| Formula | Space group | Case | Theory | Remark | Energy of formation [eV/atom] |
|---|---|---|---|---|---|
| hexagonal Rb3As | - | - | PET-OMat-S (machine-learned potential) | - | -0.26 |
| Cu2 La1 Sn2 | P4/nmm, No. 129 | - | DFT-LDA | doubtful: it includes the strain energy of another functional's geometry | -0.44 |
| YRe2GeC | Cmcm | - | GGA-PBEsol | - | -0.31 |
| Ge1 Sb2 Se1 Te3 | R3m, No. 160 | 2D sheet, 1L | rev-vdW-DF2 | - | -0.07 |
| C8 Hf5 Nb3 | P4/mmm, No. 123 | - | PET-OMat-S (machine-learned potential) | - | -0.83 |
| Al2 As5 Ga1 In2 | Cm, No. 8 | - | GGA-PBE | - | -0.35 |
| Cd3 Hg1 Te5 Zn1 | P1, No. 1 | - | optB88-vdW | doubtful: it includes the strain energy of another functional's geometry | -0.32 |
| K2 Pt4 S3 Se3 | Cm, No. 8 | - | GGA-PBE | - | -0.66 |